alpha-aluminum oxide, C atom occupying an Al lattice site, charge +3, spin 1, about C1 symmetry, nucleus: O with 4 Al at 1.87 to 2.06 Å, 2.44 Å from the atom with the most spin; PBEsol on HSE06 geometries (remark: the sign means little, as η is near 1); CQ(¹⁷O) -1.50 MHz
Si-O bond breaking (Hf silicate cluster: Si(OH)3-OHf(OH)3, etchant: H3PO4, solvent: water), 3 added explicit waters, c(etchant) = 1 mol/L, along the associative path; ωB97M-V/SMD//B3LYP-D4 (remark: this method missed its lab check; includes the metal's uptake of water; the metal may hold too few waters; forms with a further bridge, which can be much lower, were left out); electronic energy change on forming the reactant complex from the isolated reactants -160.1 kJ/mol; Eel(TS1) − Eel(separated reactants) for Si–O bond formation with H transfer -92.5 kJ/mol; relative electronic energy of the adduct intermediate (separated reactants set to zero) -111.1 kJ/mol; electronic energy of TS2 (Si-O bond cleavage) relative to the separated reactants -94.8 kJ/mol; E_elec(PC) rel. to isolated reactants -129.6 kJ/mol
complexation reaction [In(H2O)6]³⁺ + C2H7NO = [In(C2H7NO)(H2O)4]³⁺ + 2 H2O in water, ligand, in any protonation state: ethanolamine; PBE0-D3(BJ)/SMD//B3LYP-D4 with no outer waters (remark: the same calculation in ωB97M-V/SMD missed its lab check; the method's mean absolute error on like measurements is 8.8 log units); log10 of the association constant at 25 °C 9.5
bare (111) face of copper, reaction Hf(NMe2)4 → C8H23HfN4* + H* (by C-H scission; Hf(NMe2)4 = tetrakis(dimethylamido)hafnium) at a full inhibitor layer of pivalic acid (bound by tBuCOOH → C5H9O2* + ½ H2; 3.4 per nm²), slab cell with a surface area of 1.48 nm²; r²SCAN+rVV10 (remark: not checked against measurements; a product has no bond to the surface, and might desorb; the inhibitors move aside, over an unknown barrier); ΔEr for forming the adsorbed products from the non-interacting reactants 0.49 eV
three-coordinated Si defect (2 × Si, 1 × O neighbors) near the interface of Si(001) with a SiO2/HfO2 stack, SiO2 next to the Si, 0.6 Å into the Si from interface 1, the upper (001) face of Si against SiO2, total charge 0, reaction: Si-H + H2O → Si-OH + H2; DFT-HSE06 (remark: one path at one site in one model; the molecule starts bonded to another atom; not checked against measurements); barrier for the forward reaction 3.34 eV
adsorbate-free W (110) facet, C atom (in C8H13Pt; bonded to 3 H and Pt, and to W of the surface) of reacted Pt(MeCp)Me3 (split into C8H13Pt (on W) and CH3 (on W)), θ = 0.88 nm⁻²; PBEsol ΔSCF on r²SCAN+rVV10 geometries (remark: not checked against measurements; other products may be lower); shift in carbon 1s binding energy from that of carbon bonded to 3 H and Pt in gaseous trimethyl(methylcyclopentadienyl)platinum(IV), after addition of the adsorbate-free surface's work function -0.46 eV
the gas-phase reaction C6H5NH2 + SiCl(OSiH3)3 → HCl + Si(OSiH3)3(NHC6H5), second reactant: a molecular model of a chloride; surface modeled: silica; transition-state theory with Eckart tunneling on PW6B95-D3(BJ)//ωB97X-D3(BJ) (remark: not checked against measurements); log10 of the bimolecular rate constant in cm³/(molecule·s) at 100 °C (high-pressure limit) -23.9; log10 of the bimolecular rate constant in cm³/(molecule·s) at 200 °C (high-pressure limit) -22.6; log10 of the bimolecular rate constant in cm³/(molecule·s) at 300 °C (high-pressure limit) -21.7; log10 of the bimolecular rate constant in cm³/(molecule·s) at 400 °C (high-pressure limit) -21.0
InGaZnO4 (amorphous, quench rate = 270 K/ps), O atom (neighbours Zn at 1.91 Å (which has 4 O), Zn at 1.95 Å (3 O), Zn at 2.05 Å (4 O), In at 2.23 Å (5 O); 2.68 Å from the defect) at an O vacancy (charge 0; the missing O was bonded to 2 In, 1 Ga and 1 Zn; nearest metals Ga at 1.6 Å, In at 1.9 Å, Zn at 2.0 Å, In at 2.3 Å and In at 3.6 Å); LAK ΔSCF on r²SCAN geometries (remark: not checked against measurements; a learned potential made the glass); core-electron binding energy shift ΔCEBE of O 1s from the O mean in the defect-free film 0.32 eV